formula  symmetry  system  functional  remark  result  experimental value
In2S3  R-3m  -  HSE06+D3  -  volumetric mass density 4.480 g/cm3; mean nearest-neighbor separation 2.563 Å; length of lattice vector a 3.788 Å; length of lattice vector c 29.15 Å; average of the 6 shortest interatomic distances from the In site 2.660 Å  In2S3 (β, I41/amd): density 4.613 g/cm³ (single crystal)
Fe8Ag  I4/mmm  no spin  r²SCAN  -  volumetric mass density 9.499 g/cm3; mean nearest-neighbor separation 2.304 Å  -
HfNbO6Pb2  P4/mmm  P4/mmm chemical order, 33% hetero-pairs  r²SCAN  -  volumetric mass density 9.438 g/cm3; mean nearest-neighbor separation 2.206 Å  -
In2STe2  R-3m  -  r2SCAN+rVV10  -  volumetric mass density 6.024 g/cm3; mean nearest-neighbor separation 2.853 Å; length of lattice vector a 4.101 Å; length of lattice vector c 29.35 Å; average of the 6 shortest interatomic distances from the In site 2.878 Å  -
Al2Cu  I4/mmm  -  r²SCAN  -  volumetric mass density 4.589 g/cm3; mean nearest-neighbor separation 2.605 Å; length of lattice vector a 2.764 Å; length of lattice vector c 11.13 Å; shortest Cu–X distance (X any atom) 2.605 Å  a = 4.04 Å (θ' (tetragonal)); Al2Cu (θ, I4/mcm): density 4.36 g/cm³
FeRhTaTi  F-43m  -  r²SCAN  -  volumetric mass density 10.89 g/cm3; mean nearest-neighbor separation 2.677 Å; length of lattice vector a 6.182 Å; average of the 8 shortest interatomic distances from the Rh site 2.677 Å  -
Mn3Pt12Sc  P4/mmm  -  GGA-PBEsol  -  volumetric mass density 17.97 g/cm3; mean nearest-neighbor separation 2.737 Å; length of lattice vector a 3.891 Å; length of lattice vector c 15.57 Å; average of the 12 shortest interatomic distances from the Pt site 2.752 Å  -
Nb3PdO8  Cm  -  r²SCAN  -  volumetric mass density 4.666 g/cm3; mean nearest-neighbor separation 1.877 Å; length of lattice vector a 12.74 Å; b-axis length 3.808 Å; length of lattice vector c 7.579 Å; lattice angle β of the conventional cell 96.89 deg  -
C3Ge3Si2  R3m  -  r²SCAN  -  volumetric mass density 4.374 g/cm3; mean nearest-neighbor separation 1.986 Å; length of lattice vector a 3.481 Å; length of lattice vector c 33.66 Å; average of the 4 shortest interatomic distances from the C site 2.027 Å  -
In5Lu3  Cmmm  -  r²SCAN  -  volumetric mass density 9.411 g/cm3; mean nearest-neighbor separation 3.158 Å; length of lattice vector a 9.051 Å; b-axis length 9.224 Å; length of lattice vector c 4.645 Å; average of the 12 shortest interatomic distances from the Lu site 3.257 Å  -
Co4TiZr3  Pmmm  -  GGA-PBEsol  -  volumetric mass density 7.858 g/cm3; mean nearest-neighbor separation 2.590 Å; length of lattice vector a 3.042 Å; b-axis length 4.330 Å; length of lattice vector c 8.939 Å; average of the 8 shortest interatomic distances from the Ti site 2.568 Å  -
Cu6MnRh  Fmmm  -  GGA-PBEsol  -  volumetric mass density 9.357 g/cm3; mean nearest-neighbor separation 2.530 Å; length of lattice vector a 5.105 Å; b-axis length 7.208 Å; length of lattice vector c 10.40 Å; average of the 12 shortest interatomic distances from the Cu site 2.562 Å  -
GeHfSi2W2  Amm2  -  r²SCAN  -  volumetric mass density 12.09 g/cm3; mean nearest-neighbor separation 2.601 Å; length of lattice vector a 3.559 Å; b-axis length 4.230 Å; length of lattice vector c 12.31 Å; average of the 10 shortest interatomic distances from the Ge site 2.808 Å  -
GaInNa2Te4  I-42m  -  GGA-PBEsol  -  volumetric mass density 4.319 g/cm3; mean nearest-neighbor separation 2.754 Å; length of lattice vector a 6.178 Å; length of lattice vector c 14.93 Å; average of the 4 shortest interatomic distances from the Na site 3.043 Å  -
AgIn4LiSi2Sr2  Amm2  -  r²SCAN  -  volumetric mass density 5.553 g/cm3; mean nearest-neighbor separation 2.800 Å; length of lattice vector a 6.341 Å; b-axis length 6.335 Å; length of lattice vector c 11.99 Å  -
Cu2MnSn  I4/mmm  -  GGA-PBEsol  not the ground state  volumetric mass density 8.720 g/cm3; mean nearest-neighbor separation 2.705 Å; length of lattice vector a 3.917 Å; length of lattice vector c 7.463 Å; average of the 14 shortest interatomic distances from the Cu site 2.870 Å  -
K2LaSbTe3S  Pm  -  r²SCAN  -  volumetric mass density 4.382 g/cm3; mean nearest-neighbor separation 3.023 Å; length of lattice vector a 7.977 Å; b-axis length 4.454 Å; length of lattice vector c 8.484 Å; lattice angle β of the conventional cell 108.6 deg  -
PbPd7  Fm-3m  -  r²SCAN  -  volumetric mass density 12.47 g/cm3; mean nearest-neighbor separation 2.820 Å; length of lattice vector a 7.975 Å; average of the 12 shortest interatomic distances from the Pd site 2.820 Å  -
Nb2V6SiGe3  C2  -  GGA-PBEsol  -  volumetric mass density 7.097 g/cm3; mean nearest-neighbor separation 2.500 Å; length of lattice vector a 8.353 Å; b-axis length 8.130 Å; length of lattice vector c 5.082 Å; lattice angle β of the conventional cell 90.04 deg  -
MoS2TaTe2  P-6m2  -  rev-vdW-DF2  -  volumetric mass density 7.517 g/cm3; mean nearest-neighbor separation 2.608 Å; length of lattice vector a 3.400 Å; length of lattice vector c 13.16 Å; average of the 6 shortest interatomic distances from the Ta site 2.496 Å  -
S3Sn  P4/nmm  -  r²SCAN  -  volumetric mass density 4.060 g/cm3; mean nearest-neighbor separation 2.586 Å; length of lattice vector a 3.621 Å; length of lattice vector c 13.41 Å; average of the 6 shortest interatomic distances from the S site 2.864 Å  -
AuH  P63mc  -  GGA-PBEsol  -  volumetric mass density 14.29 g/cm3; length of lattice vector a 3.015 Å; length of lattice vector c 5.845 Å; average of the 4 shortest interatomic distances from the Au site 1.963 Å  -
Ni7Re  Fm-3m  -  GGA-PBEsol  -  volumetric mass density 11.37 g/cm3; mean nearest-neighbor separation 2.489 Å; length of lattice vector a 7.039 Å; average of the 12 shortest interatomic distances from the Re site 2.489 Å  -
GaSb5Te9  P3m1  -  r2SCAN+D3(BJ)  -  volumetric mass density 6.377 g/cm3; mean nearest-neighbor separation 2.985 Å; length of lattice vector a 4.233 Å; length of lattice vector c 30.65 Å; average of the 6 shortest interatomic distances from the Ga site 2.914 Å  -